monoclinic Cu$_4$HfSnO$_8$ [P2/m] / DFT (PBE) / average Cu-site bond length (6 nearest neighbors) 2.207 Å
monoclinic MgCu$_6$O$_7$ [C2/m] / DFT (PBEsol) / average Cu-site bond length (6 nearest neighbors) 2.095 Å